With PET-OMat-S (machine-learned potential), we obtain for InAl<sub>2</sub>N<sub>3</sub> in P3m1 (-1.5% biaxial strain parallel to (0001)) a V/N of 12.1 Å^3/atom.